Cd5ZnTeS3Se2 (Cm) | PET-OMat-S (machine-learned potential) | G_VRH: 15.48 GPa | VRH Young's modulus: 41.84 GPa | highest phonon frequency at q = 0 for the cell used in the calculation: 276.3 cm^-1 | energy of mixing ΔE_mix (reference states: Cd5ZnS4Se2 and Cd5ZnTe4Se2, both in space group Cm): 22.41 meV/atom | ν_H: 0.352 | speed of sound (longitudinal, polycrystalline): 3.672 km s⁻¹
YAuAgIn (F-43m) | PET-OMat-S (machine-learned potential) | G_VRH: 19.72 GPa | VRH Young's modulus: 54.71 GPa | C11: 90.27 GPa | C12: 75.94 GPa | C44: 37.72 GPa | ν_H: 0.387
triclinic Ca2TlInBr5Cl (P1) | PBEsol | G_VRH: 7.11 GPa | VRH Young's modulus: 19.21 GPa | ν_H: 0.350 | speed of sound (longitudinal, polycrystalline): 2.713 km s⁻¹ | transverse elastic wave velocity in the polycrystal: 1.302 km s⁻¹
Sr2Ge (Fm-3m) | LDA | G_VRH: 18.53 GPa | VRH Young's modulus: 46.76 GPa | C11: 68.79 GPa | C12: 14.67 GPa | C44: 14.32 GPa
tetragonal NbVPd2 (P4/mmm) | MACE-MPA-0 (machine-learned potential) | G_VRH: 73.84 GPa | VRH Young's modulus: 195.4 GPa | C11: 228.4 GPa | C12: 175.5 GPa | C13: 132.9 GPa | C33: 320.3 GPa
triclinic ordered Sn0.5Ge0.5Te0.75Se1.25 (P1) | PET-MAD-S 1.6 (machine-learned potential) | G_VRH: 10.76 GPa | VRH Young's modulus: 27.82 GPa | highest phonon frequency at q = 0 for the cell used in the calculation: 286.3 cm^-1 | energy of mixing ΔE_mix (reference states: SnGeSe4 and SnGeTe4, both in space group P-42c): 3.529 meV/atom | ν_H: 0.293 | speed of sound (longitudinal, polycrystalline): 2.711 km s⁻¹
tetragonal SrMg2NSb (P4/mmm) | PBEsol | G_VRH: 48.91 GPa | VRH Young's modulus: 117.8 GPa | highest phonon frequency at q = 0 for the cell used in the calculation: 449.8 cm^-1 | ν_H: 0.205 | speed of sound (longitudinal, polycrystalline): 5.424 km s⁻¹ | transverse elastic wave velocity in the polycrystal: 3.306 km s⁻¹
cubic sodium hydride (NaH) (Fm-3m) | PET-OMAD-S (machine-learned potential) | G_VRH: 18.23 GPa | VRH Young's modulus: 42.99 GPa | C11: 45.46 GPa | C12: 10.75 GPa | C44: 18.84 GPa | ν_H: 0.179
orthorhombic MgTi2Ta (Cmmm) | PET-MAD-S 1.6 (machine-learned potential) (remark: doubtful: it relaxed to a cell whose proportions differ from the given one's by over 8%) | G_VRH: 40.30 GPa | VRH Young's modulus: 105.1 GPa | ν_H: 0.304 | speed of sound (longitudinal, polycrystalline): 4.631 km s⁻¹ | transverse elastic wave velocity in the polycrystal: 2.456 km s⁻¹ | Debye temperature from elastic constants: 307.9 K
monoclinic Ba2CaCdC4O12 (Pm) | SevenNet-l3i5+D3(BJ) (machine-learned potential) (remark: doubtful: the cell is unstable against strain in DFT) | G_VRH: 23.50 GPa | VRH Young's modulus: 62.48 GPa | ν_H: 0.330 | speed of sound (longitudinal, polycrystalline): 4.734 km s⁻¹ | transverse elastic wave velocity in the polycrystal: 2.387 km s⁻¹ | Debye temperature from elastic constants: 335.2 K
trigonal ordered Cd0.125Hg0.5Zn0.375Te (P3m1) | PET-OMat-S (machine-learned potential) | G_VRH: 14.93 GPa | VRH Young's modulus: 39.31 GPa | C11: 55.61 GPa | C12: 28.22 GPa | C13: 21.42 GPa | C33: 68.40 GPa
orthorhombic Zr2WSi6 (C222) | PET-OMat-S (machine-learned potential) | G_VRH: 105.9 GPa | VRH Young's modulus: 255.5 GPa | ν_H: 0.206 | speed of sound (longitudinal, polycrystalline): 6.707 km s⁻¹ | transverse elastic wave velocity in the polycrystal: 4.080 km s⁻¹ | Debye temperature from elastic constants: 538.1 K
orthorhombic Ag2ZnSnS2Se2 (Fmm2) | PBEsol | G_VRH: 17.21 GPa | VRH Young's modulus: 47.19 GPa | ν_H: 0.371 | speed of sound (longitudinal, polycrystalline): 3.936 km s⁻¹ | transverse elastic wave velocity in the polycrystal: 1.784 km s⁻¹ | Debye temperature from elastic constants: 208.0 K
monoclinic Sr2Y2O5 (C2/m) | MACE-MPA-0 (machine-learned potential) | G_VRH: 47.90 GPa | VRH Young's modulus: 124.8 GPa | ν_H: 0.302 | speed of sound (longitudinal, polycrystalline): 5.906 km s⁻¹ | transverse elastic wave velocity in the polycrystal: 3.144 km s⁻¹ | Debye temperature from elastic constants: 410.9 K
Cs3NaAu4 (Pm-3m) | PET-MAD-S 1.6 (machine-learned potential) | G_VRH: 6.33 GPa | VRH Young's modulus: 16.30 GPa | C11: 32.79 GPa | C12: 2.72 GPa | C44: 3.23 GPa | ν_H: 0.287
Cs2MgI4 (I4/mmm) | BLYP | G_VRH: 4.06 GPa | VRH Young's modulus: 10.49 GPa | C11: 14.16 GPa | C12: 3.84 GPa | C13: 6.02 GPa
tetragonal Tl4GeSb2Te (I-42m) | PET-MAD-S 1.6 (machine-learned potential) | G_VRH: 13.98 GPa | VRH Young's modulus: 37.52 GPa | C11: 50.00 GPa | C12: 33.27 GPa | C13: 34.28 GPa | C33: 51.45 GPa
orthorhombic ZnNiO2 (Pmmm) | SevenNet-0 (machine-learned potential) | G_VRH: 59.97 GPa | VRH Young's modulus: 161.9 GPa | highest phonon frequency at q = 0 for the cell used in the calculation: 511.9 cm^-1 | ν_H: 0.350 | speed of sound (longitudinal, polycrystalline): 6.262 km s⁻¹ | transverse elastic wave velocity in the polycrystal: 3.011 km s⁻¹
Cs2KBr3 (P-3m1) | PET-MAD-S 1.6 (machine-learned potential) | G_VRH: 6.31 GPa | VRH Young's modulus: 16.06 GPa | C11: 18.80 GPa | C12: 5.87 GPa | C13: 9.66 GPa | C33: 18.79 GPa
Zr3NbAl2C2 (P3m1) | PET-OMat-S (machine-learned potential) | G_VRH: 89.67 GPa | VRH Young's modulus: 218.4 GPa | C11: 250.0 GPa | C12: 73.20 GPa | C13: 68.34 GPa | C33: 242.2 GPa
trigonal CdHg3Zn2Se6 (P3m1) | Stillinger-Weber (force field) | G_VRH: 23.05 GPa | VRH Young's modulus: 60.93 GPa | C11: 96.36 GPa | C12: 44.07 GPa | C13: 36.93 GPa | C33: 85.87 GPa
rhombohedral In3GaAl3Sb7 (R3m) | PBEsol | G_VRH: 24.48 GPa | VRH Young's modulus: 62.75 GPa | C11: 84.00 GPa | C12: 32.33 GPa | C13: 26.78 GPa | C33: 91.92 GPa
orthorhombic Ba2SrSiCl2 (Immm) | optB88-vdW | G_VRH: 13.74 GPa | VRH Young's modulus: 34.76 GPa | ν_H: 0.265 | speed of sound (longitudinal, polycrystalline): 3.426 km s⁻¹ | transverse elastic wave velocity in the polycrystal: 1.938 km s⁻¹
rhombohedral Ge2SnN4 (R3m) | PBEsol | G_VRH: 125.2 GPa | VRH Young's modulus: 312.1 GPa | C11: 399.4 GPa | C12: 125.0 GPa | C13: 92.39 GPa
trigonal ordered In0.5Ga0.5Sb (P3m1) | PBEsol | G_VRH: 23.94 GPa | VRH Young's modulus: 61.19 GPa | C11: 79.16 GPa | C12: 31.91 GPa | C13: 23.42 GPa | C33: 97.80 GPa
cubic SrLu2Se4 (Fd-3m) | MACE-MPA-0 (machine-learned potential) | G_VRH: 8.05 GPa | VRH Young's modulus: 22.89 GPa | C11: 51.54 GPa | C12: 47.44 GPa | C44: 18.16 GPa | ν_H: 0.422
trigonal CsLiSnCl6 (P312) | MACE-MPA-0+D3(BJ) (machine-learned potential) | G_VRH: 6.42 GPa | VRH Young's modulus: 16.77 GPa | C11: 29.00 GPa | C12: 12.63 GPa | C13: 9.91 GPa | C33: 15.27 GPa
tetragonal Y4Ir2AgAuC2 (I4/mmm) | PET-OMat-S (machine-learned potential) | G_VRH: 55.20 GPa | VRH Young's modulus: 142.7 GPa | highest phonon frequency at q = 0 for the cell used in the calculation: 944.3 cm^-1 | ν_H: 0.293 | speed of sound (longitudinal, polycrystalline): 4.546 km s⁻¹ | transverse elastic wave velocity in the polycrystal: 2.461 km s⁻¹
triclinic AlInGa4P4Sb2 (P1) | PET-OMAD-S (machine-learned potential) | G_VRH: 35.17 GPa | VRH Young's modulus: 89.40 GPa | highest phonon frequency at q = 0 for the cell used in the calculation: 408.4 cm^-1 | energy of mixing ΔE_mix (reference states: InGa2P2Sb and AlGa2P2Sb, both in space group Cm): 1.917 meV/atom | ν_H: 0.271 | empirical Vickers hardness estimate: 5.310 GPa
BeZnTe2 (Pmc21) | PET-MAD-S 1.6 (machine-learned potential) | G_VRH: 30.47 GPa | VRH Young's modulus: 76.05 GPa | ν_H: 0.248 | speed of sound (longitudinal, polycrystalline): 4.122 km s⁻¹ | transverse elastic wave velocity in the polycrystal: 2.386 km s⁻¹ | Debye temperature from elastic constants: 267.6 K
YbWF6 (Fm-3m) | SevenNet-0 (machine-learned potential) | G_VRH: 20.20 GPa | VRH Young's modulus: 55.07 GPa | C11: 138.3 GPa | C12: 31.40 GPa | C44: 9.07 GPa | ν_H: 0.363
rhombohedral Nb2AuC (R-3m) | MACE-MPA-0 (machine-learned potential) | G_VRH: 56.62 GPa | VRH Young's modulus: 148.9 GPa | C11: 221.7 GPa | C12: 87.62 GPa | C13: 96.29 GPa | C33: 205.3 GPa